DFT results

r2SCAN gives an O atom (bonded to 1 In, 1 Ga and 2 Zn at 1.90 to 2.17 Å) in amorphous InGaZnO4 with a low mass density of 4.75 g cm⁻³ (quenched, defect-free, sample ID 1) (remark: such values missed their lab check; a learned potential made the glass) a ¹⁷O quadrupolar coupling constant C_Q of 2.18 MHz and an EFG asymmetry parameter η of 0.72.